Task: estimate the PBE result for LaPtAg$_{2}$ in Cmcm.
Answer: formation energy -0.53 eV per atom

Task: estimate the r2SCAN+U+rVV10 result for CaV$_{2}$O$_{5}$ in Cmcm.
Answer: formation energy -2.72 eV per atom

Q: What does r2SCAN+U give for BaNiSi$_{2}$O$_{6}$ in C2/c?
A: The formation energy is -2.82 eV per atom.

Q: What does r²SCAN give for Rb3NiS3 in C2/m?
A: The formation energy is -1.00 eV per atom.

Q: What does r²SCAN give for BaZnRuO5 in P-1?
A: The formation energy is -1.69 eV per atom.

Q: What does r²SCAN give for WMn$_{2}$B$_{2}$ in Amm2?
A: The formation energy is -0.33 eV per atom.

Task: estimate the r2SCAN+U result for CdFeF$_{4}$ in Cmmm.
Answer: formation energy -2.49 eV per atom

Task: estimate the r2SCAN+D4 result for Hg$_{2}$IBr in I4mm.
Answer: formation energy -0.41 eV per atom

Q: What does r²SCAN give for FeGeAs2 in I-42d?
A: The formation energy is 0.04 eV per atom.

Q: What does r2SCAN+rVV10 give for Al3SbTe3 in Cm?
A: The formation energy is -0.32 eV per atom.

Task: estimate the r²SCAN result for BaPa$_{2}$O$_{6}$ in I4/mmm.
Answer: formation energy -3.77 eV per atom

Q: What does PBE give for PrCo4B4 in P42/n?
A: The formation energy is -0.45 eV per atom.